Tl₃Ca (Pm3̄m, #221)
functional: Eliashberg theory (on r2SCAN's linear response, with PBEsol's spin-orbit correction)
λ_ep⟨(ħω)²⟩: 31 meV²
logarithmic average phonon frequency ω_log in r2SCAN, including any spin-orbit correction: 5.5 meV